{"formula": "free-standing (-111) slab of monoclinic (P21/c) ZrO2 with 6 cation layers", "case": "bare, doped with 1 Si for Zr per 44 Å² cell, dopants in the middle layers", "xc": "r²SCAN on r²SCAN+rVV10 geometries", "remark": "not checked against measurements", "solution energy (taking up α-cristobalite and giving off monoclinic ZrO2) [eV per Si]": 2.124, "magnitude of the change on doping in the vacuum-level step [eV]": 0.45}